Computed values

Compound, Symmetry, Method, Calculated band gap [eV]
HgZnI4, P21/m, HSE06, 2.4
NaBiP2S6, P21, HSE06, 3.0
HgTlBr3, "P4/mmm, #123", HSE06, 2.0
ZnNH, "P4/nmm, #129", HSE06, 2.4
BaSi6ON8, "Imm2, #44", GW (G0W0@r²SCAN), 6.4
PbCl2-type BaCl2, -, HSE06, 6.3
Ti2PoO6, P-31m, HSE06, 2.4
MoTl2O4, "C2, #5", DD-r²SCANH with spin-orbit coupling, 4.8
tetragonal CrRbF3 perovskite, -, HSE06, 3.9
AlPtNb2, "F-43m, #216", r²SCAN, 0.0
NaBF4, "I41/a, #88", HSE06, 10.5
BaN2, C2/c, r²SCAN+D3, 0.0